Calculated properties

monoclinic (P21/c) HfO2 with Co on 3.12% of the cation sites and compensating vacancies on 1.56% of the O sites, stress-free, one quasi-random Hf31CoO63 cell by HSE06 hybrid DFT (remark: not checked against measurements) => shortest axis of the pseudocubic unit cell 5.131 angstrom, pseudocubic lattice parameter bpc, with apc ≤ bpc ≤ cpc 5.167 angstrom, length of the longest pseudocubic cell edge 5.301 angstrom
monoclinic HfO2 (P21/c), V on Hf's site, charge +1 by HSE06 hybrid DFT => interatomic distance r(V–O) to the 7th closest O atom 2.60 angstrom, V–O stretching force constant for the 7th nearest O atom -4.2 eV/Å²
gas-phase reaction SiF2 → SiF + F by RPBE//PBE0-D3(BJ) => enthalpy of reaction at 298 K 615.6 kJ/mol
a-InGaZnO (In:Ga:Zn = 3:1:2), O atom (bonded to 4 In; 3.05 Å from the defect) at interstitial H (charge -1; as a hydroxyl; nearest metals In at 2.3 Å, In at 2.4 Å, In at 2.4 Å, In at 2.8 Å and In at 2.9 Å) by LAK on r²SCAN geometries (remark: such values missed their lab check; a learned potential made the glass; it may ionize in a larger cell; metals trap two of the electrons, and in HSE06 such forms are almost never as stable as charge +1) => oxygen-17 quadrupolar coupling C_Q 1.73 MHz
brookite TiO2 with 1 Al for Ti and 1 V for Ti in 8 formula units, lowest arrangement found, stress-free by DFT (PBEsol) (remark: the same calculation in r2SCAN+rVV10 missed its lab check; these methods wrongly put other TiO2 phases below rutile; the brookite cell's phonons weren't tested) => total energy referenced to the rutile polymorph -24.3 meV per formula unit
the third transition state in the aqueous cleavage of the Si-N bond of Si(NH2)2-NH in the ring Si(NH2)2NH(SiH2NH)2 (a cluster model of silicon nitride) by H3PO4, 3 further explicit waters, etchant at 1 mol/L, associative path; at this point: Si-N breaks by ωB97M-V/SMD//B3LYP-D4 => Wiberg bond index of the Si–N bond to the leaving group 0.17, intrinsic atomic orbital (IAO) charge on the Si center 1.78 e, IAO charge on the leaving N -0.98 e
lanthanum and silicon co-doped monoclinic ZrO2 (P21/c) on 6.25% and 3.12% of cation sites respectively, with 1.56% of O sites vacant for charge compensation, stress-free, one quasi-random Zr29La2SiO63 cell by HSE06 on r²SCAN+rVV10 geometries (remark: not checked against measurements; the monoclinic phase is strongly distorted) => E_HOMO − E_HOMO(polar Pca2_1 phase), anion-aligned -0.08 eV, E_CBM − E_CBM(polar Pca21 phase), aligned at the anions 0.14 eV
gas-phase ion-pair formation e⁻ + BCl2(NEtMe) → BCl2⁻ + NEtMe⁺ (rearranged) + e⁻ by CCSD(T)//ωB97X-D3(BJ) (remark: not checked against measurements) => 0 K thermochemical threshold energy 9.17 eV
zinc-blende Si0.5Ge0.5, boron at the silicon position adjacent to antimony at the silicon position (BSi–SbSi), an ordered alloy, in its lowest form at each charge by r2SCAN meta-GGA (remark: not checked against measurements) => V_rel (q = 0) -4.2 Å^3, lowest (most negative or least positive) strain derivative of the formation energy among defect orientations, (001) biaxial tension, q = 0 25 meV/%, (dE_f/dε_∥)_max over orientations, (001) biaxial strain, tension positive, q = 0 30 meV/%, strain derivative of the defect formation energy for uniaxial stress along [110] (tensile strain positive), charge state 0, minimum over defect orientations 8 meV/%, strain sensitivity of the defect formation energy under [110] uniaxial tensile stress, signed maximum over orientations (q = 0) 16 meV/%
gas-phase dissociation WOCl4(NHMe2) → WCl4(NHMe2) + O by ωB97M-V//ωB97X-D3(BJ) (remark: not checked against measurements) => bond strength (BDE, 0 K) 5.48 eV
gas-phase reaction AlCl2(NEt2) → AlHCl2 + EtN=CHMe by transition-state theory on ωB97M-V//PBE0-D3(BJ) (remark: not checked against measurements; the saddle lies below the separated products) => log10 k_uni (s⁻¹) in the high-pressure limit at 200 °C -2.7, log10 k_uni (s⁻¹) in the high-pressure limit at 300 °C 0.1, log10 k_uni (s⁻¹) in the high-pressure limit at 400 °C 2.1
gaseous Mo(C4H6), name: (butadiene)molybdenum by r²SCAN-D4//ωB97X-D3(BJ) (remark: the singlet is spin-contaminated, so the true gap is probably about twice this; a ground state's spin is unsure) => electronic energy of the singlet state with respect to the triplet state 0.31 eV
amorphous In-Ga-Zn oxide (In:Ga:Zn = 4:1:1), In atom (bonded to 5 O; 2.67 Å from the defect) at interstitial H (charge +1; as a hydroxyl; nearest metals Ga at 2.4 Å, In at 2.7 Å, In at 2.7 Å, Ga at 2.9 Å and Ga at 3.1 Å) by r2SCAN meta-GGA (remark: such values missed their lab check, which had only other elements; a learned potential made the glass) => ¹¹⁵In nuclear quadrupole coupling constant (C_Q) 376 MHz, η (EFG) 0.80
β-Si3N4 (P63/m), Ge on Si's site, net spin 0 μB at charge 0 and 1 μB at charge -1 by HISS + one-dimensional multiphonon theory with HSE06 coupling (remark: one charge is never the lowest (negative U); the carrier changes its orbital on the way; from an extrapolated curve; such values missed their lab check badly, and real capture can be far faster) => σn (direct multiphonon, 300 K, q = 0) 3.9e-18 cm²
silicon (100) surface, 2×1 dimer reconstruction, with one hydrogen atom on each dimer atom, methylsilane adsorbed, 1.18 nm² cell, gas at 10 Pa by transition-state theory on optB88-vdW//r²SCAN+rVV10 (remark: not checked against measurements) => base-10 logarithm of the equilibrium fractional coverage of the intact adsorbate at 250 °C, without reactions -8.4
bare (111) face of Cu, one impact of a neutral 35 eV Ar atom, incident along the normal, aimed at a point 0.1 Å from the highest Cu atom, on a line that passes 0.10 Å from Cu at the top and 1.36 Å from Cu 2.1 Å below the top, slab at 0 K, at the moment of the greatest force on the projectile by r2SCAN meta-GGA (remark: not checked against measurements; one trajectory, not a mean) => system potential energy measured from that of the unperturbed target and the free projectile 22.74 eV
CC(C)CHCHCC(ads) → CCHCHC(C)C(ads) + C(ads) on Ru(10-15) by RPBE//rev-vdW-DF2 (remark: not checked against measurements) => energy of reaction with all species adsorbed separately 0.32 eV
amorphous SiO2 surface with 4.1 OH nm⁻², etch step (*O)3Si(OH) + HF(g) → (*O)2SiF(OH) + *OH (HF breaking the Si-O back bond, with a neighbouring group of the surface as the proton's relay), at a site where one Si atom starts bonded to O at 1.59, O at 1.61, O at 1.64, O at 1.65 Å, 1.45 nm² cell by r²SCAN+rVV10 (remark: not checked against measurements; one patch of a glass that a learned potential made; one site of one small amorphous model; the surface is metastable, as it has a lower form) => ΔE_ads before reaction (negative if bound) -0.78 eV, product energy with respect to the separated reactants -1.31 eV, ΔE (separated reactants → product, best site) -1.44 eV
free pair of neutral potassium and gallium atoms, lowest electronic state found, relative to the separate atoms by scalar-relativistic LDA (remark: not checked against measurements) => interaction potential at an internuclear distance of 1.8 Å 4.423 eV, interaction potential at an internuclear distance of 2 Å 2.011 eV, interaction potential at an internuclear distance of 2.2 Å 0.735 eV, interaction potential at an internuclear distance of 2.4 Å 0.084 eV, interaction potential at an internuclear distance of 2.6 Å -0.314 eV, interaction potential at an internuclear distance of 2.8 Å -0.618 eV
cubic GaSb (F-43m), Sb on Ga's site at the intrinsic stacking fault on (111), charge 0 by r2SCAN meta-GGA => Q_Bader(Sb), site nearest the fault plane 0.18 e, nearest-neighbour distance of Sb at the site closest to the fault plane 2.947 angstrom, Q_Bader(Sb), far from the fault 0.18 e, dNN(Sb) far from the fault 2.934 angstrom, ΔV_rel at a site remote from the fault plane 23.7 Å^3
rutile TiO2, (100) film at -0.5% biaxial strain, space group Pnnm, the ideal rutile cell's axes, single domain at 0 K and fixed strain by DFT-LDA (remark: the same calculation in r2SCAN+rVV10 missed its lab check; undoped rutile TiO2 comes out much too soft) => out-of-plane differential permittivity averaged over fields from −1 to +1 MV/cm 170, out-of-plane polarization change ΔP⊥ under an applied field of 1 MV/cm 15.00 μC cm⁻², energy density ∫E dP on charging to 1 MV/cm along the surface normal 7.07 J/cm³
gas-phase reaction SiBr3 → SiBr2 + Br by PBE0-D3(BJ) => length of the Si-Br bond to the dissociating ligand before dissociation 2.213 angstrom, total Wiberg-Mayer bond order to the leaving ligand 1.01, inverse compliance constant of the breaking bond 217 N/m, atoms-in-molecules (AIM) charge on the leaving ligand in the reactant -0.65 e, vertical electronic dissociation energy (unrelaxed fragments) 251 kJ/mol
glassy InGaZnO4, O atom (of a hydroxyl; neighbours Ga at 1.89 Å (which has 4 O), Zn at 2.03 Å (4 O); H at 0.984 Å; 0.98 Å from the defect) at interstitial H (charge +1; as a hydroxyl; nearest metals Ga at 2.3 Å, Ga at 2.4 Å, Zn at 2.6 Å, Zn at 2.6 Å and Ga at 2.9 Å) by r²SCAN with a full core hole (remark: such values missed their lab check; a learned potential made the glass) => O K-edge onset energy relative to that of the same atom in the defect-free cell 1.52 eV, O K-edge XAS spectral centroid relative to that of the same atom in the absence of the defect 0.68 eV
aqueous reaction of water with the SiBN model cluster Si(OH)3-NHBH2 that breaks the Si–N bond, 3 further explicit waters, in pure water, associative path by r²SCAN-D4/SMD//B3LYP-D4 (remark: this method missed its lab check; ωB97M-V's Si-N barriers are far below those from measured etch rates) => Δ‡G at 25 °C (greatest increase from the reactants or any preceding local minimum) 95.2 kJ/mol, lg(k/s⁻¹) per bond from Eyring theory in pure H2O at 25 °C -3.9